Computed values

At the harmonic transition-state theory on RPBE//rev-vdW-DF2 level, *CH3CH(CH3)NC(CH3)NC(CH3)CH3 → *CH3CH(CH3)NC(CH3)NC(CH2)CH3 + *H on the Co/Si-terminated CoSi(100) facet shows a log10 of the rate constant of the forward reaction in s⁻¹ at 200 °C of 11.1, a log10 of the rate constant of the forward reaction in s⁻¹ at 300 °C of 11.4, a log10 of the rate constant of the forward reaction in s⁻¹ at 400 °C of 11.7, a 300 °C reverse rate constant per site at unit coverages, log10(k/s⁻¹) of 7.7 and a log10 of the reaction probability per incident gas molecule at 300 °C of -4.7. According to r2SCAN-D4//ωB97X-D3(BJ), dissociative electron attachment to gas-phase MgBr(NH2) producing MgBr⁻ and NH2 (remark: not checked against measurements) has a thermochemical threshold at 0 K of 1.84 eV. At the optB88-vdW//r2SCAN+rVV10 level, MoCl5 adsorbed on a full inhibitor layer of HCOOH (bound by HCOOH + OH* → CHO2* + H2O; 4.5 per nm²) on amorphous Al2O3 with 7.2 OH per nm² (1.11 nm² cell) (remark: not checked against measurements; one patch of a glass that a learned potential made; the slab has a lower form) shows an adsorption energy for molecular (undissociated) adsorption, negative if favorable of -1.47 eV. According to LDA, tetragonal (P42/nmc) ZrO2 with uncompensated O vacancies on 1.56% of the O sites (Zr32O63 cell, energetically most favorable orientation of this phase when held to the polar phase's (001) plane at +2% equibiaxial strain) (remark: not checked against measurements; the tetragonal cell is distorted, and is tetragonal only on average) has a smallest of the three pseudocubic lattice parameters of 5.090 Å, a median of the three pseudocubic lattice parameters of 5.117 Å and a length of the longest pseudocubic cell edge of 5.317 Å.